First-principles data

Q: What does DFT-r2SCAN give for Hf2ZrCN2 (Pm) (remark: doubtful: it includes the strain energy of another functional's geometry)?
A: The formation energy referenced to the P2/m phases of Hf2ZrN3 and Hf2ZrC3 is -45.19 meV atom⁻¹.